DFT (r2SCAN) predicts that Ti2NbTa2C5 (Imm2) has a length of lattice vector a of 3.127 Å, a unit cell dimension b of 4.428 Å, a lattice constant c of 15.60 Å, a ρ of 9.384 g/cm³ and an average nearest-neighbour interatomic distance of 2.194 Å.